First-principles data

DFT (PBEsol) run on Zn3NiIr2Ti3 (P-62m) finished: minimum optical phonon frequency ω_min at the Γ point (imaginary modes negative) = 87.25 cm^-1, basal-plane resistivity due to electron-phonon scattering at 300 K = 128.5 micro-ohm cm, e-ph resistivity at 300 K (I ∥ c) = 95.68 micro-ohm cm, λ_e-ph = 0.723, electronic MFP λ_e (T = 300 K) = 2.132 nm
r2SCAN meta-GGA run on CuSr2O3 (Immm), ε_biax = -1.2% in the (001) plane finished: minimum optical phonon frequency ω_min at the Γ point (imaginary modes negative) = 120.2 cm^-1